{"formula": "reaction Ni(CH2CHCH2)(Cp)* → Ni(CH2CHCH)(Cp)* + H* on Ni(111)", "xc": "harmonic transition-state theory on RPBE//rev-vdW-DF2", "remark": "the barrier may be too low, as DFT didn't follow the whole path", "common logarithm of the rate constant of the back reaction in s⁻¹ per site, at 300 °C and unit coverages": -0.6, "log10 γ at 300 °C, γ = reaction probability per gas-surface collision": -11.8}
{"formula": "amorphous Ta₂O₅ with 4.7 OH/nm²", "case": "reaction O-H* + HfCp2Me2 → O-Hf(C5H5)Me2* + CpH (HfCp2Me2 = bis(cyclopentadienyl)dimethylhafnium), cell footprint 1.27 nm², gas pressure set to 10 Pa", "xc": "transition-state theory on r2SCAN+rVV10", "remark": "this method missed its lab check on sticking probabilities; one patch of a glass that a learned potential made; the slab has a lower form; with estimated vibrations", "log10 of the net rate per site in s⁻¹ at 150 °C, for this reaction in the absence of competing ones": -3.9, "log10 of the net rate per site in s⁻¹ at 250 °C, for this reaction in the absence of competing ones": -3.2, "log10 of the net rate per site in s⁻¹ at 350 °C, for this reaction in the absence of competing ones": -3.0, "log10 of the net rate per site in s⁻¹ at 450 °C, for this reaction in the absence of competing ones": -2.9}
{"formula": "InP (F-43m) with Te on 3.12% of the P sites (6.1×10²⁰ cm⁻³)", "case": "periodic array of neutral dopants, at the undoped r2SCAN+rVV10 lattice, no spin-orbit coupling", "xc": "TASK on r2SCAN geometries", "remark": "not checked against measurements", "EV(doped) − EV(undoped) with the host cores aligned [eV]": -0.043, "remaining spectral weight at the top of the valence band [%]": 99, "Te-projected weight of the valence-band edge [%]": 2.8, "doping-induced conduction band edge shift (aligned at the host cores) [eV]": -0.049, "fraction of spectral weight preserved at the conduction band edge [%]": 97, "Te contribution to the conduction band minimum [%]": 0.6}
{"formula": "amorphous InGaZnO₄ with 6.9 OH groups/nm²", "case": "Al atom (in CH3Al; bonded to C, and to 3 O of the surface) of the adsorbed product of the step O-H* + O-AlMe2* → (O)2AlMe* + CH4 (earlier: AlMe3 monomer binds at O-H and loses Me as CH4), adsorbed at an areal density of 0.86/nm²", "xc": "r2SCAN ΔSCF on r2SCAN+rVV10 geometries", "remark": "not checked against measurements; one small patch, and a learned potential made the glass; the surface is metastable, as it has a lower form; the product may have lower forms", "Al 2p3/2 binding energy shift relative to Al bonded to 3 C in gas-phase trimethylaluminum [eV]": -1.16, "initial-state part of the Al 2p3/2 shift (relative to Al bonded to 3 C in gaseous AlMe3) [eV]": 0.02, "final-state (screening) part of the Al 2p3/2 shift (relative to Al bonded to 3 C in gaseous AlMe3) [eV]": -1.18}
{"formula": "wurtzite GaN", "sg": "P63mc", "case": "K on Ga's site, in its lowest form at each charge", "xc": "HSE06 hybrid DFT", "remark": "not checked against measurements", "P_min (q = -2, EF at VBM), lowest principal value of the elastic dipole tensor Pij (P > 0 for expansion) [eV]": 19.3, "elastic dipole P_mid (intermediate eigenvalue, positive for outward expansion of the crystal), charge -2, EF = VBM [eV]": 19.3, "P1 in the -2 charge state for EF = Ev (elastic dipole principal values ordered P1 ≥ P2 ≥ P3, positive for dilatation of the crystal) [eV]": 20.3}
{"formula": "amorphous Si₃N₄ film surface with NH₂ and NH site densities of 4.3 and 4.3 nm⁻², respectively", "case": "reaction N-H* + SiMe3(OMe) → N-SiMe3* + MeOH (SiMe3(OMe) = methoxytrimethylsilane), in-plane cell area 1.16 nm²", "xc": "rev-vdW-DF2//r2SCAN+rVV10", "remark": "r2SCAN+rVV10 missed its lab check on barriers; a higher saddle may lie on the way; its edge-sharing tetrahedra may be unusually reactive; one patch of a glass that a learned potential made; the slab has a lower form", "activation energy Ea referenced to the adsorbed state [eV]": 1.30, "TS energy relative to separated reactants [eV]": 0.66}
{"formula": "a-Na₂Si₂O₅", "case": "reaction Si-O + H2O → Si-OH + H-O of one molecule with one Si-O bond, at one 1.63 Å bond picked as typical, with the attacked Si bonded to 4 O, and the leaving O to 2 Si and 1 Na at angles of 117° and 122° to the bond, at the transition state", "xc": "r2SCAN+rVV10", "remark": "a learned potential made the glass; other bonds change too; the highest of 2 saddles; a higher saddle may lie on the way", "distance between the attacked Si and the leaving O [Å]": 2.00, "distance of the molecule's oxygen atom from the attacked silicon atom [Å]": 1.73, "distance of the transferred hydrogen atom from the molecule's oxygen atom [Å]": 2.38, "O(leaving)–H(transferred) distance [Å]": 0.99}
{"formula": "non-crystalline In-Ga oxide of metal composition In:Ga = 1:1", "case": "In atom (with a share of the trapped electrons; neighbours O at 2.02, 2.16, 2.38 and 2.53 Å; nearest metal In at 2.94 Å; 1.75 Å from the defect) at an O vacancy (charge 0; the missing O was bonded to 4 In; nearest metals In at 1.7 Å, In at 2.1 Å, In at 2.5 Å, In at 2.6 Å and Ga at 3.8 Å)", "xc": "HSE06 ΔSCF on r2SCAN geometries", "remark": "not checked against measurements; a learned potential made the glass; includes a lasting rearrangement of the glass", "In 3d chemical shift in binding energy, referenced to the average of all In sites in the defect-free film [eV]": -0.76}
{"formula": "the gas-phase reaction Ti(OtBu)4 + H2 → TiH(OtBu)3 + tBuOH", "xc": "PBE0-D3(BJ)", "imaginary frequency of the transition state (absolute value) [cm-1]": 1128, "H-H distance of the breaking bond at the TS [Å]": 1.012, "interatomic distance between titanium and oxygen in the transition state, for the bond that breaks [Å]": 2.049, "forming O-H bond length in the transition state [Å]": 1.229, "forming Ti-H bond length in the transition state [Å]": 1.944}
{"formula": "amorphous InGaZnO_x (In/Ga/Zn molar ratio 1/1/2)", "case": "In atom (bonded to 6 O; 2.46 Å from the defect) at interstitial H (charge +1; as a hydroxyl; nearest metals In at 2.5 Å, Zn at 2.5 Å, Zn at 2.5 Å, Ga at 2.9 Å and In at 3.2 Å)", "xc": "HSE06 on r2SCAN geometries", "remark": "such values missed their lab check, which had only other elements; a learned potential made the glass", "¹¹⁵In quadrupole coupling C_Q (eQV_zz/h) [MHz]": 271}
{"formula": "amorphous Al2O3 with 7.2 OH per nm²", "case": "C atom (in a molecule with no bond to the surface; bonded to 3 F and C) of intact adsorbed CF3COOH, coverage 0.90 per nm²", "xc": "r2SCAN ΔSCF on r2SCAN+rVV10 geometries", "remark": "its lab check passed, but had no case like this; one small patch, and a learned potential made the glass; the surface is metastable, as it has a lower form; at best metastable, as a reacted form is lower", "C 1s XPS peak position on a binding-energy scale zeroed at the adsorbate-free surface's vacuum level and calibrated with one measured line [eV]": 297.98}
{"formula": "single Pd atom on freestanding 1H-phase MoSe₂ monolayer with two Se vacancies on opposite faces at nearest sites", "case": "at the highest point of the minimum-energy path through the sheet", "xc": "r2SCAN+rVV10", "absolute out-of-plane displacement from the sheet mid-plane [Å]": 0.48, "QB(Pd) [e]": -0.62, "Hirshfeld-partitioned spin magnetization on Pd [Bohr magnetons]": 0.00, "total magnetic moment [Bohr magnetons]": 0, "shortest palladium–molybdenum distance [Å]": 2.34, "deformation energy of the sheet [eV]": 3.26}
{"formula": "the gas-phase dissociation MoO2Cl(OH)⁻ → MoO2(OH)⁻ + Cl", "xc": "ωB97M-V//ωB97X-D3(BJ)", "remark": "not checked against measurements", "0 K dissociation energy [eV]": 4.43}
{"formula": "the gas-phase reaction BH2OC(CF3)(CHC(CF3)(O)) → BOC(CF3)(CHC(CF3)(O)) + H2", "xc": "ωB97M(2)//PBE0-D3(BJ)", "remark": "not checked against measurements", "ΔrH(298 K) [kJ mol⁻¹]": 224.1}
{"formula": "wurtzite GaN with Si on 18.8% of the cation sites and compensating vacancies on 6.25% of the cation sites", "case": "stress-free, one quasi-random Ga36Si9N48 cell", "xc": "DFT (PBEsol)", "remark": "not checked against measurements", "electromechanical coupling coefficient k_t² [%]": 1.8}
{"formula": "clean Ru(0001)", "case": "F atom (bonded to Ta, and to Ru of the surface; one of 3 alike) of intact adsorbed TaF5, adsorbed at an areal density of 0.99/nm²", "xc": "RPBE ΔSCF on r2SCAN+rVV10 geometries", "remark": "not checked against measurements", "chemical shift ΔEb of the F 1s photoelectron line against TaF₅ vapour (F on Ta, 1.88 Å from its non-hydrogen neighbour) once the substrate's work function before adsorption is added [eV]": -3.11}